The reaction [C4H10O3P]* + MoCl5 → Cl* + [C4H10O3P]MoCl4* at a full inhibitor layer of butylphosphonic acid (bound by BuPO3H2 → PC4H10O3* + ½ H2; 5.7 per nm²), less one molecule per cell, on Ru(0001) (clean surface) (1.57 nm² cell, gas at 10 Pa) was studied in transition-state theory on rev-vdW-DF2//r²SCAN+rVV10 (remark: not checked against measurements; each molecule is taken to wait as the bound ion; from a constrained structure, not a true saddle; includes a rearrangement of the surface; other bonds change too; the reference layer relaxed to a lower form; the top may be a constrained point on the way into the layer; with estimated vibrations), where its log10 of the reverse rate constant in s⁻¹ (400 °C) equals -5.0.
The reaction C2H5S* → C2H5* + S* at a full inhibitor layer of ethanethiol (bound by EtSH → C2H5S* + ½ H2; 6.1 per nm²) on W(110) (clean surface) (1.48 nm² cell) was studied in transition-state theory on r²SCAN+rVV10 (remark: this method missed its lab check on layers' densities and losses; other bonds change too; the products may lie far above their lowest places), where its log10 of the reverse rate constant in s⁻¹ (250 °C) equals 4.6.
The reaction O-H* + Hf(NEtMe)4 → O-Hf(NEtMe)3* + HNEtMe (Hf(NEtMe)4 = tetrakis(ethylmethylamido)hafnium) at a full inhibitor layer of (dimethylamino)trimethylsilane (bound by SiMe3(NMe2) + H* → SiC3H9* + C2H7N; 2.5 per nm²), less one molecule per cell, on amorphous HfO2 with 6.7 OH per nm² (1.19 nm² cell, gas at 10 Pa) was studied in transition-state theory on r²SCAN+rVV10 (remark: not checked against measurements; one patch of a glass that a learned potential made; the top may be a constrained point on the way into the layer; with estimated vibrations), where its log10 of the reverse rate constant in s⁻¹ (250 °C) equals 3.5 and its log10 of the reaction probability per collision (250 °C) equals -6.5.
The reaction Ru(EtCp)(dmpd) → Ru(EtCp)* + dmpd* (Ru(EtCp)(dmpd) = (2,4-dimethylpentadienyl)(ethylcyclopentadienyl)ruthenium) at a full inhibitor layer of bis(dimethylamino)dimethylsilane (bound by SiMe2(NMe2)2 → SiC4H12N* + C2H6N*; 1.1 per nm²), less one molecule per cell, on bare TiN(100) surface (1.78 nm² cell, gas at 10 Pa) was studied in transition-state theory on rev-vdW-DF2//r²SCAN+rVV10 (remark: not checked against measurements; from a constrained structure, not a true saddle; with estimated vibrations), where its log10 of the reverse rate constant in s⁻¹ (250 °C) equals -11.1 and its log10 of the reaction probability per collision (250 °C) equals -20.5.
The reaction [C4H9S]* + MoCl5 → Cl* + [C4H9S]MoCl4 at a full inhibitor layer of butanethiol (bound by BuSH + OH* → C4H9S* + H2O; 5.7 per nm²), less one molecule per cell, on wurtzite CoO(0001) with 5.7 bridging OH per nm² (a model of native cobalt oxide) (1.40 nm² cell, gas at 10 Pa) was studied in transition-state theory on HSE06-D3(BJ)//r²SCAN+rVV10 (remark: not checked against measurements; from a constrained structure, not a true saddle; in the adsorbed product the ligand only bridges to the surface; its electronic state is in doubt; other bonds change too; the top may be a constrained point on the way into the layer; with estimated vibrations), where its log10 of the reverse rate constant in s⁻¹ (400 °C) equals 0.5.
The reaction [C4H9S]* + Ru(tmm)(CO)3 → [C4H9S]Ru(tmm)(CO)2* + CO (Ru(tmm)(CO)3 = tricarbonyl(trimethylenemethane)ruthenium) at a full inhibitor layer of butanethiol (bound by BuSH → C4H9S* + H*; 5.1 per nm²), less one molecule per cell, on pristine C54-TiSi2(001) (1.57 nm² cell, gas at 10 Pa) was studied in transition-state theory on optB88-vdW//r²SCAN+rVV10 (remark: not checked against measurements; a higher saddle may lie on the way; an unconfirmed saddle; other bonds change too; the slab has a lower form; with estimated vibrations), where its log10 of the reverse rate constant in s⁻¹ (250 °C) equals 11.5.
The reaction [C4H9O3P]H* + RuO4 → [C4H9O3P]ORuO2(OH)* at a full inhibitor layer of butylphosphonic acid (bound by BuPO3H2 → PC4H10O3* + ½ H2; 5.4 per nm²) on Cu(111) (clean surface) (1.48 nm² cell, gas at 10 Pa) was studied in transition-state theory on optB88-vdW//r²SCAN+rVV10 (remark: not checked against measurements; with estimated vibrations), where its log10 of the reverse rate constant in s⁻¹ (250 °C) equals -4.8 and its log10 of the reaction probability per collision (250 °C) equals -9.4.
Within transition-state theory on HSE06-D3(BJ)//r²SCAN+rVV10, the reaction O-H* + Zr(NMe2)4 → O-Zr(NMe2)3* + HNMe2 (Zr(NMe2)4 = tetrakis(dimethylamido)zirconium) on amorphous Al2O3 film surface with an areal OH density of 7.2/nm² (1.11 nm² cell, gas at 10 Pa) (remark: r2SCAN+rVV10 missed its lab check on sticking probabilities; crowded by its periodic images; one patch of a glass that a learned potential made; the slab has a lower form) is found to have a log10 of the reverse rate constant in s⁻¹ (250 °C) of 4.9 and a log10 of the reaction probability per collision (250 °C) of 0.0.
Within transition-state theory on ωB97M-V//r²SCAN+rVV10, the reaction O-H* + Zr(NMe2)4 → O-Zr(NMe2)3* + HNMe2 (Zr(NMe2)4 = tetrakis(dimethylamido)zirconium) on hydroxylated ZrO2(-111) in the monoclinic phase, with 4.5 bridging OH/nm² (1.33 nm² cell, gas at 10 Pa) (remark: r2SCAN+rVV10 missed its lab check on sticking probabilities; a lower path may exist) is found to have a log10 of the reverse rate constant in s⁻¹ (250 °C) of 5.4 and a log10 of the reaction probability per collision (250 °C) of 0.0.
The reaction O-H* + MoOCl4 → O-MoOCl3* + HCl at a full inhibitor layer of bis(dimethylamino)dimethylsilane (bound by SiMe2(NMe2)2 + H* → SiC4H12N* + C2H7N; 2.1 per nm²), less one molecule per cell, on amorphous SiO2 film surface with an areal OH density of 4.1/nm² (1.45 nm² cell, gas at 10 Pa) was studied in transition-state theory on HSE06-D3(BJ)//r²SCAN+rVV10 (remark: not checked against measurements; its electronic state is in doubt; one patch of a glass that a learned potential made; the reference layer relaxed to a lower form; the slab has a lower form; with estimated vibrations), where its log10 of the reverse rate constant in s⁻¹ (400 °C) equals 8.4 and its log10 of the reaction probability per collision (400 °C) equals -5.6.
The reaction O-H* + Hf(OiPr)4 → O-Hf(OiPr)3* + iPrOH (Hf(OiPr)4 = tetraisopropoxohafnium) on Cu2O(100) with 5.6 bridging OH/nm² (model of native copper oxide) (1.43 nm² cell, gas at 10 Pa) was studied in transition-state theory on r²SCAN+rVV10 (remark: this method missed its lab check on sticking probabilities; crowded by its periodic images), where its log10 of the reverse rate constant in s⁻¹ (250 °C) equals 10.8 and its log10 of the reaction probability per collision (250 °C) equals 0.0.
Within transition-state theory on optB88-vdW//r²SCAN+rVV10, the reaction RuO4 → RuO4* (in which the surface's Si-N bond parts) on amorphous Si3N4 with 4.3 NH2 and 4.3 NH per nm² (1.16 nm² cell, gas at 10 Pa) (remark: r2SCAN+rVV10 missed its lab check on sticking probabilities; an unconfirmed saddle; its edge-sharing tetrahedra may be unusually reactive; its electronic state is in doubt; one patch of a glass that a learned potential made; the slab has a lower form; with estimated vibrations) is found to have a log10 of the reverse rate constant in s⁻¹ (250 °C) of -0.3.